Crystal & Symmetry & System & Method & Remark & Result & measured \\
\hline
Sn3Sb2Se6 & P-31m & - & PET-MAD-S 1.6 (machine-learned potential) & without LO-TO splitting & highest optical phonon frequency at Γ 179 1/cm & - \\
CaCu2O3 & Pmmn & Cl substituting for O (4-fold site), 1 in 24 & DFT (PBEsol) & - & substitutional energy 2.0 eV & - \\
(0 1 0)-oriented MnPt2Zn8 surface & Immm & slab thickness = 10.5 Å & hybrid DFT (HSE06) & not the ground state & calculated band-gap energy 0.0 eV & - \\
GeS2 & P42/nmc & Sn substituting for Ge, 1 in 8 & HSE06+D3(BJ) & - & calculated largest eigenvalue gap in the neighborhood of the Fermi level 2.325 eV; calculated gap between the highest occupied and lowest unoccupied levels 2.325 eV & undoped GeS2 (amorphous): optical gap 3.07 eV \\
(0 1 0)-oriented Sr2Au3Ag surface & Cm & slab thickness = 4.7 Å & r²SCAN+SOC & doubtful & electron work function 3.9 eV & - \\
HfAu5 & C2/m & neutral Au vacancy (site 2 of 3), calculated in a cell of 36 atoms & hybrid DFT (HSE06) & - & mean density of states in a window of roughly ±0.4 eV centred on E_F 0.353 states/eV per atom & - \\
Zr2MnZn & P4/mmm & neutral Zn vacancy, calculated in a cell of 32 atoms & DFT (PBEsol) & - & mean density of states in a window of roughly ±0.4 eV centred on E_F 0.949 states/eV per atom & - \\
Hf3TiSe8 & P-3m1 & neutral Hf vacancy (site 2 of 2), pure-element reservoirs, 36-atom supercell & rVV10 & - & energy of formation 6.6 eV & - \\
(1 1 0)-oriented TiTaMoIr surface & F-43m & slab thickness = 8.9 Å & r²SCAN+SOC & - & mean density of states in a window of roughly ±0.2 eV centred on E_F 0.672 states/eV per atom & - \\
(0 1 0)-oriented anticotunnite Li2O surface & - & slab thickness = 4.6 Å & PBEsol+D3 & - & conduction band minimum below the vacuum level 1.3 eV & - \\
Pd4Ni & I4/mmm & - & SevenNet-0 (machine-learned potential) & without LO-TO splitting & highest optical phonon frequency at Γ 203 1/cm & - \\
Hf3NiGe2 & Pnma & - & hybrid DFT (HSE06) & - & mean density of states in a window of roughly ±0.4 eV centred on E_F 0.402 states/eV per atom & - \\
ZrNiGe2 & P4/nmm & Ti-on-Zr substitution, 1/8 substitution & HISS & - & mean density of states in a window of roughly ±0.4 eV centred on E_F 0.404 states/eV per atom & - \\
Nb4NiP & P4/mcc & (101) surface, 3.8 Å film & hybrid DFT (HSE06) & doubtful: it includes the strain energy of another functional's geometry & surface energy 2.2 J/m2 & - \\
MgSeO4 & I-4 & vanadium-on-Se substitution, 1/8 substitution & DFT (r2SCAN) & - & net μ_spin per cell 1 μB; largest local spin magnetic moment μ_spin 0.247 μB & - \\
UReB3 & P63/mmc & Hf-on-U substitution, 1/6 substitution & HISS & - & mean density of states in a window of roughly ±0.4 eV centred on E_F 0.149 states/eV per atom & - \\
GeSi5 & C2 & neutral antisite Ge on the Si sublattice (site 1 of 6), calculated in a cell of 48 atoms & GFN1-xTB (tight binding) & - & calculated largest eigenvalue gap in the neighborhood of the Fermi level 0.276 eV; calculated gap between the highest occupied and lowest unoccupied levels 0.276 eV & - \\
MoCr3Rh4 & I4/mmm & (100) surface, 9.3 Å film & DFT (PBEsol) & not the ground state; doubtful & ⟨d_NN⟩ 2.568 Å; geometric slab thickness excluding atomic radii 7.544 Å; closest atom–atom distance 2.509 Å & - \\
(0 1 0)-oriented HfCoSi surface & Pnma & slab thickness = 3.8 Å & PET-OMat-S (machine-learned potential) & - & surface energy 2.2 J/m2 & - \\
Ti6IrNi & Pm-3 & - & PBEsol+DMFT & - & long-time d-shell moment in the paramagnet (maximum over sites) 0.211 μB; max. d-shell μ_inst 1.647 μB; effective mass enhancement 1.224 & - \\
MoReS4 & - & neutral Mo vacancy (site 1 of 2) in a sheet, calculated in a cell of 36 atoms & TASK & doubtful: a missing or small moment may come from starting with too little spin, or none & calculated gap between the highest occupied and lowest unoccupied levels 0.000 eV & - \\
Ba8Ir4CuAu3 & R3m & - & optPBE-vdW & - & mean density of states in a window of roughly ±0.4 eV centred on E_F 0.725 states/eV per atom & - \\
Pt3Ag5 & P4/mmm & - & DFT (r2SCAN) & - & mean density of states in a window of roughly ±0.4 eV centred on E_F 0.695 states/eV per atom & - \\
Fe12PtPd3 & Im-3m & neutral antisite Pd on the Fe sublattice, pure-element reservoirs, 32-atom supercell & SevenNet-0 (machine-learned potential) & - & energy of formation 0.2 eV & - \\
ScWCr4 & F-43m & neutral antisite Cr on the Sc sublattice, calculated in a cell of 24 atoms & DFT (r2SCAN) & - & mean density of states in a window of roughly ±0.4 eV centred on E_F 0.728 states/eV per atom; spin polarization P close to the Fermi level 18.24 %; net μ_spin per cell 3.69 μB; largest local spin magnetic moment μ_spin 3.002 μB & - \\
Be2Hg2STe3 & Pmm2 & - & hybrid DFT (HSE06) & - & calculated largest eigenvalue gap in the neighborhood of the Fermi level 0.927 eV; calculated gap between the highest occupied and lowest unoccupied levels 0.927 eV & - \\
Sb2Se2Te & R-3m & Al-on-Sb substitution, 1/26 substitution & DFT (r2SCAN) & doubtful: it includes the strain energy of another functional's geometry & substitutional energy -1.2 eV & - \\
PbSn2S2Se & Cmc21 & - & GW (G0W0 from r²SCAN) & - & calculated band-gap energy 1.1 eV & - \\
Ba3Sr5S8 & Amm2 & - & DFT (PBEsol) & - & formation energy per atom -2.1 eV per atom & - \\
CrMnRh6 & P-6m2 & neutral Rh vacancy (site 2 of 2), 24-atom cell & DFT (PBEsol) & doubtful & mean density of states in a window of roughly ±0.4 eV centred on E_F 1.138 states/eV per atom; spin polarization P close to the Fermi level 9.33 %; net μ_spin per cell 4.605 μB; largest local spin magnetic moment μ_spin 2.803 μB & - \\
AlB2-type MoB2 & - & - & DFT (LDA) & - & mean density of states in a window of roughly ±0.4 eV centred on E_F 0.489 states/eV per atom & - \\
Ta3Mo2Fe & P4/mmm & - & PBEsol+DMFT & - & calculated band-gap energy 0.0 eV & - \\